Computed values

Within PBEsol on HSE06 geometries, Rh_Ti in tetragonal SrTiO3 [I4/mcm, no. 140] (charge +1, spin 1, about C1 symmetry, nucleus: Sr with 12 O at 2.66 to 2.86 Å, 3.38 Å from the atom with the most spin) (remark: some of the distortion may be the host's own; the isotropic part lacks core polarization) is found to have an isotropic ⁸⁷Sr hyperfine coupling constant of -1.18 MHz and a dipolar hyperfine coupling constant T of ⁸⁷Sr (A∥ = a_iso + 2T) of -0.30 MHz.